## Ge2Si (Pmma), (001) surface
r2SCAN meta-GGA results
surface energy γ: 1.1 J m-2